| Compound | Space group | Case | measured | Functional | Remark | Result |
|---|---|---|---|---|---|---|
| ZrTiP2Br2 | - | sheet | - | DFT-PBE | - | WF 5.11 eV |
| MgCd2 | Fd-3m | - | - | DFT (LDA) | - | density of states within about 0.2 eV of the Fermi energy 0.259 states/eV per atom |
| Bi3SbTe6 | - | 2D form, +2.4% uniaxial strain along a shortest lattice vector | - | revPBE+D3(BJ) | - | ionization energy 5.11 eV |
| PdPtSe2 | R3m | on the lattice of PdPtTe2 | - | DFT-PBEsol | - | density of states within about 0.2 eV of the Fermi energy 0.639 states/eV per atom; mean Fermi speed 5.064 10⁵ m/s |
| SnSi4C | #156 | +0.8% biaxial strain in the (0001) plane | - | DFT-r2SCAN | - | unit-cell parameter a 3.751 Å; c-axis lattice parameter 9.362 Å; mass density 3.537 g/cc; average distance from each atom to its closest neighbor 2.194 Å; shortest Si–X distance (X in the first shell) 1.907 Å; longest Si–neighbour distance in the first coordination sphere 2.570 Å |
| EuCuP | #194 | - | - | DFT (LDA) | - | max. atomic spin moment ms 6.519 Bohr magnetons |
| tungsten mononitride | #186 | - | WN (δ, WC-type, P-6m2): formation enthalpy -24.5 kJ/mol (298 K) | rSCAN | doubtful: it includes the strain energy of another functional's geometry | formation energy -0.16 eV/atom |
| CsY2CAs | #99 | - | - | DFT-PBEsol | doubtful | effective mass of electrons 0.58 m_0 |
| Al2NP | #187 | - | - | PBE+D3(BJ) | doubtful | direction-averaged hole mass mh (harmonic mean) 1.212 m_0 |
| PtPdTe4 | P21/c | +1.2% uniaxial strain along [001] | - | DFT-PBEsol | - | strain energy Es 0.855 meV atom⁻¹; longitudinal stress in uniaxial tension (+) or compression (−) 0.903 GPa |
| GeSi3 | P3m1 | +3% biaxial strain in the (0001) plane | - | DFT-r2SCAN | doubtful | effective mass of electrons 0.13 m_0 |
| Sc2Ge2Te5 | #156 | P3m1 order with 36% unlike pairs | - | rev-vdW-DF2 | - | mass density 5.624 g/cc; average distance from each atom to its closest neighbor 2.858 Å; unit-cell parameter a 4.095 Å; c-axis lattice parameter 35.51 Å |